First-principles data

Task: estimate the r2SCAN+rVV10 result for NaLiMnI2Br2 (C2).
Answer: formation energy -1.50 eV/atom

Task: estimate the DFT-PBEsol result for Ta2NbMo9 (Immm).
Answer: formation energy -0.11 eV/atom

Task: estimate the DFT-r2SCAN result for Mg2Pd5Au5 (C2/m, #12).
Answer: formation energy -0.40 eV/atom

Task: estimate the DFT (LDA) result for Cd4PbSn3S8 (Pmm2) (remark: doubtful: it includes the strain energy of another functional's geometry).
Answer: formation energy -0.55 eV/atom

Task: estimate the DFT-HSE06 result for Zn2VO4 (C2/m, #12) (remark: doubtful: it includes the strain energy of another functional's geometry).
Answer: formation energy -1.92 eV/atom

Task: estimate the DFT-r2SCAN result for ordered CdS0.25Te0.75 (Pmn21, #31).
Answer: formation energy -0.62 eV/atom

Task: estimate the DFT-HSE06 result for Rb2Pt4SeS5 (Cm, #8).
Answer: formation energy -0.83 eV/atom

Task: estimate the DFT-r2SCAN result for V3MnGa2C2 (P3m1) (remark: doubtful: it includes the strain energy of another functional's geometry).
Answer: formation energy -0.49 eV/atom

Task: estimate the DFT-r2SCAN result for ScCu4P2 (R-3m, #166).
Answer: formation energy -0.50 eV/atom

Task: estimate the DFT-HSE06 result for VMo2 (I4/mmm, #139) (remark: doubtful: it includes the strain energy of another functional's geometry).
Answer: formation energy -0.14 eV/atom

Task: estimate the DFT-r2SCAN result for IrNiGe2 (Pmc21, #26).
Answer: formation energy -0.31 eV/atom

Task: estimate the DFT-HSE06 result for Nb5Cr4Al (P4/mmm, #123) (remark: doubtful: it includes the strain energy of another functional's geometry).
Answer: formation energy 0.34 eV/atom